DFT results

dissociation of adsorbed NH into adsorbed H and N on Al/Ru-terminated RuAl(110) by r2SCAN+rVV10//rev-vdW-DF2 (remark: not checked against measurements; the slab's lower magnetic state isn't used) -> reaction energy (each species adsorbed separately) -0.24 eV